Crystal; System; Theory; Remark; ⁷¹Ga C_Q [MHz]
low-density a-InGaZnO₄ (ρ = 5.24 g/cm³); "Ga atom (bonded to 4 O; 3.60 Å from the defect) at interstitial H (charge -1; as H on metal; nearest metals Zn at 1.7 Å, Zn at 1.8 Å, Zn at 2.9 Å, In at 3.0 Å and Ga at 3.6 Å)"; LAK on r2SCAN geometries; "such values missed their lab check; a learned potential made the glass; usually not the lowest form at this charge; includes a lasting rearrangement of the glass"; 7.0